* Al2 Ga2 O8 Si1 (space group Cm), under biaxial strain of +1.5% in the (001) plane: DFT (r2SCAN) longest distance from Ga to its first shell of neighbours 2.175 Å, strain normal to the (001) plane -0.914 %
* CdGa2As2 (space group Cmmm): r²SCAN+D3(BJ) longest distance from Ga to its first shell of neighbours 2.840 Å
* beta-InGaO$_{3}$, under biaxial strain of +4.5% in the (010) plane: DFT (PBEsol) longest distance from Ga to its first shell of neighbours 1.935 Å, strain normal to the (010) plane -2.577 %
* Ga1 O7 Sc1 Si2 (space group C2), at 5 gigapascals: DFT (PBEsol) longest distance from Ga to its first shell of neighbours 2.037 Å, change in volume -2.830 %
* Al3 As5 Ga3 N1 (space group Pmm2): DFT (PBE) longest distance from Ga to its first shell of neighbours 2.460 Å
* B1 Ga2 P3 (space group Imm2): DFT (PBEsol) longest distance from Ga to its first shell of neighbours 2.349 Å
* Al1 Ga1 Sb2 (space group Cm), +1.5% [010] uniaxial strain: DFT (r2SCAN) longest distance from Ga to its first shell of neighbours 2.679 Å, mean transverse strain -0.350 %
* Al1 Ga1 N2 (space group Cm), under biaxial strain of +1% in the (001) plane: DFT (PBE) longest distance from Ga to its first shell of neighbours 1.996 Å, strain normal to the (001) plane -0.700 %
* As2 Ga3 In1 N2 (space group Pm), under biaxial strain of +1.5% in the (001) plane: DFT (PBEsol) longest distance from Ga to its first shell of neighbours 2.072 Å, strain normal to the (001) plane -1.224 %
* Ga1 Mg10 Tl1 (space group C2), under biaxial strain of -4.5% in the (001) plane: DFT (PBE) longest distance from Ga to its first shell of neighbours 3.314 Å, strain normal to the (001) plane 6.420 %
* Y3GaO6 (space group Cmc21), +0.5% uniaxial strain along [001]: DFT (PBEsol) longest distance from Ga to its first shell of neighbours 1.878 Å, mean transverse strain -0.134 %
* Al1 Ga1 In6 S8 (space group Amm2), under biaxial strain of +1.2% in the (010) plane: DFT (r2SCAN) longest distance from Ga to its first shell of neighbours 2.305 Å, strain normal to the (010) plane -1.315 %
* In3GaP2As2 (space group Cm), +2% biaxial strain in the (001) plane: DFT (PBE) longest distance from Ga to its first shell of neighbours 2.528 Å, strain normal to the (001) plane -1.702 %
* Al1 Ga6 N7 (space group C2/m), under biaxial strain of +1% in the (100) plane: DFT (PBE) longest distance from Ga to its first shell of neighbours 2.191 Å, strain normal to the (100) plane -0.831 %
* Al3 Ga1 N4 (space group Pm), under biaxial strain of +1.5% in the (001) plane: DFT (PBEsol) longest distance from Ga to its first shell of neighbours 1.976 Å, strain normal to the (001) plane -0.930 %
* Al1 Ga1 In2 N4 (space group Pm), +1% [001] uniaxial strain: DFT (PBEsol) longest distance from Ga to its first shell of neighbours 2.056 Å, mean transverse strain -0.267 %